First-principles data

Task: estimate the r2SCAN+rVV10 result for the band of the rock of CH3 bonded to N (mixed with the rock of CH3 bonded to C; the lower in wavenumber of 2 such; 6 modes per cell) at the reacting site after the step Si-H* + Hf(NEtMe)4 → Si-Hf(NEtMe)3* + HNEtMe on Si(111) slab with a single H atom adsorbed on every top-layer atom (slab model with a cell area of 1.2 nm²) (remark: the product may have lower forms).
Answer: share of the assigned vibration in the band 51 %